Simulation summary

formula & system & functional & remark & result \\
\hline
loss of one H atom from adsorbed AlH$_3$Br to the surface, forming AlH$_2$Br* and H*, on Al-terminated Al$_3$Ti(110) & - & harmonic transition-state theory on rev-vdW-DF2 & this method missed its lab check on barriers & lg(k$_{fwd}$/s⁻¹) at 200 °C 12.6; lg(k$_{fwd}$/s⁻¹) at 300 °C 12.7; lg(k$_{fwd}$/s⁻¹) at 400 °C 12.9; log₁₀(k_−1/s⁻¹), reverse step, per site with θ = 1 for each reacting adsorbate, T = 300 °C 12.1 \\
the reaction SiF3N(CH3)2* → N(CH3)2* + SiF3* on Si-terminated tetragonal MoSi2(112) & - & harmonic transition-state theory on RPBE//rev-vdW-DF2 & the reactant is unbound in this method, so this means little & lg(k$_{fwd}$/s⁻¹) at 200 °C 3.7; lg(k$_{fwd}$/s⁻¹) at 300 °C 5.1; lg(k$_{fwd}$/s⁻¹) at 400 °C 6.1 \\
surface reaction CH$_3$C(O)O(ads) + O(ads) → CH$_2$C(O)O(ads) + OH(ads) on Ru(10$\bar{1}$1) & - & harmonic transition-state theory on r2SCAN+rVV10//rev-vdW-DF2 & the same calculation in rev-vdW-DF2 missed its lab check on barriers & base-10 logarithm of the per-site forward rate constant in s⁻¹ at 200 °C and unit coverages -2.1; base-10 logarithm of the per-site forward rate constant in s⁻¹ at 300 °C and unit coverages 0.2; base-10 logarithm of the per-site forward rate constant in s⁻¹ at 400 °C and unit coverages 1.9; log₁₀(k_−1/s⁻¹), reverse step, per site with θ = 1 for each reacting adsorbate, T = 300 °C 3.4 \\
*CH$_3$C(CH$_2$)CH$_3$ → *CH$_3$CCH$_3$ + *CH$_2$ on the Si-terminated (112) facet of tetragonal-phase WSi$_2$ & - & harmonic transition-state theory on RPBE//rev-vdW-DF2 & - & lg(k$_{fwd}$/s⁻¹) at 200 °C -2.6; lg(k$_{fwd}$/s⁻¹) at 300 °C 0.2; lg(k$_{fwd}$/s⁻¹) at 400 °C 2.2; common logarithm of the reaction probability per molecule striking the surface from the gas at 300 °C -15.7 \\
reaction Rh(CH2CHCHCH2)(Cp)* + O* → Rh(cyclo[CCHCHCHCH])(CH2CHCHCH2)* + OH* on Rh(111) & - & harmonic transition-state theory on RPBE//rev-vdW-DF2 & - & base-10 logarithm of the per-site forward rate constant in s⁻¹ at 200 °C and unit coverages -0.7; base-10 logarithm of the per-site forward rate constant in s⁻¹ at 300 °C and unit coverages 1.7; base-10 logarithm of the per-site forward rate constant in s⁻¹ at 400 °C and unit coverages 3.4; log₁₀(k_−1/s⁻¹), reverse step, per site with θ = 1 for each reacting adsorbate, T = 300 °C -0.9 \\
the reaction H2O* + Cl* → HCl* + OH* on Si-terminated Mo5Si3(110) & - & harmonic transition-state theory on optB88-vdW//rev-vdW-DF2 & the same calculation in rev-vdW-DF2 missed its lab check on barriers & base-10 logarithm of the per-site forward rate constant in s⁻¹ at 200 °C and unit coverages 5.1; base-10 logarithm of the per-site forward rate constant in s⁻¹ at 300 °C and unit coverages 6.3; base-10 logarithm of the per-site forward rate constant in s⁻¹ at 400 °C and unit coverages 7.1; log₁₀(k_−1/s⁻¹), reverse step, per site with θ = 1 for each reacting adsorbate, T = 300 °C 11.7 \\
surface reaction CH$_2$CC(ads) + O(ads) → CHCC(ads) + OH(ads) on Ni(111) & - & harmonic transition-state theory on rev-vdW-DF2 & this method missed its lab check on barriers & base-10 logarithm of the per-site forward rate constant in s⁻¹ at 200 °C and unit coverages 0.3; base-10 logarithm of the per-site forward rate constant in s⁻¹ at 300 °C and unit coverages 2.5; base-10 logarithm of the per-site forward rate constant in s⁻¹ at 400 °C and unit coverages 4.1; log₁₀(k_−1/s⁻¹), reverse step, per site with θ = 1 for each reacting adsorbate, T = 300 °C 5.7 \\
the reaction Al(Me-amd)(CH3)* → Al(Me-amd)* + CH3* on Al/Ni-terminated NiAl(110) & Me-amd: N,N'-dimethylacetamidinate & harmonic transition-state theory on r2SCAN+rVV10//rev-vdW-DF2 & the same calculation in rev-vdW-DF2 missed its lab check on barriers & lg(k$_{fwd}$/s⁻¹) at 200 °C 4.6; lg(k$_{fwd}$/s⁻¹) at 300 °C 6.0; lg(k$_{fwd}$/s⁻¹) at 400 °C 7.1; log₁₀(k_−1/s⁻¹), reverse step, per site with θ = 1 for each reacting adsorbate, T = 300 °C 8.8 \\
the reaction CO* → C* + O* on Ni/Si-terminated NiSi(111) precovered with 13.0 Si per nm² & 1.16 nm² cell & harmonic transition-state theory on optB88-vdW//rev-vdW-DF2 & the same calculation in rev-vdW-DF2 missed its lab check on clean surfaces' barriers; the surface itself rearranges & lg(k$_{fwd}$/s⁻¹) at 200 °C 7.1; lg(k$_{fwd}$/s⁻¹) at 300 °C 8.0; lg(k$_{fwd}$/s⁻¹) at 400 °C 8.6; log₁₀(k_−1/s⁻¹), reverse step, per site with θ = 1 for each reacting adsorbate, T = 300 °C -5.2; common logarithm of the reaction probability per molecule striking the surface from the gas at 300 °C -6.1 \\
loss of one H atom from adsorbed CHC to the surface, forming C2* and H*, on Si-terminated TaSi$_2$(10$\bar{1}$2) & - & harmonic transition-state theory on rev-vdW-DF2 & this method missed its lab check on barriers & lg(k$_{fwd}$/s⁻¹) at 200 °C -3.2; lg(k$_{fwd}$/s⁻¹) at 300 °C -0.3; lg(k$_{fwd}$/s⁻¹) at 400 °C 1.8; log₁₀(k_−1/s⁻¹), reverse step, per site with θ = 1 for each reacting adsorbate, T = 300 °C 5.3 \\
Al(Me-amd)(CH$_3$)$_2$(a) → Al(CH$_3$)$_2$(a) + Me-amd(a) over CoAl(110) with Al/Co termination & Me-amd: N,N'-dimethylacetamidinate & harmonic transition-state theory on r2SCAN+rVV10//rev-vdW-DF2 & the same calculation in rev-vdW-DF2 missed its lab check on barriers; a bond is so stretched that an adsorbate may be little more than its pieces; the barrier may be far too high, as the path may not begin at the reactant's lowest pose; the slab's lower magnetic state isn't used & lg(k$_{fwd}$/s⁻¹) at 200 °C 5.7; lg(k$_{fwd}$/s⁻¹) at 300 °C 6.8; lg(k$_{fwd}$/s⁻¹) at 400 °C 7.5 \\
elementary step CH$_3$C(CH$_2$)CH$_3$* → CH$_3$C(CH$_2$)CH$_2$* + H* on β-Mo$_2$N(001) (Mo/N termination) & - & harmonic transition-state theory on rev-vdW-DF2 & this method missed its lab check on barriers & lg(k$_{fwd}$/s⁻¹) at 200 °C 9.5; lg(k$_{fwd}$/s⁻¹) at 300 °C 10.1; lg(k$_{fwd}$/s⁻¹) at 400 °C 10.5; log₁₀(k_−1/s⁻¹), reverse step, per site with θ = 1 for each reacting adsorbate, T = 300 °C 5.5; common logarithm of the reaction probability per molecule striking the surface from the gas at 300 °C 0.0 \\